{"compound": "Sc3AsSeS", "space_group": "Imm2", "method": "DFT (r2SCAN)", "bulk modulus B_0 [GPa]": 93}
{"compound": "AgIn2PSe2", "space_group": "I-4m2", "method": "DFT-PBEsol", "bulk modulus B_0 [GPa]": 58}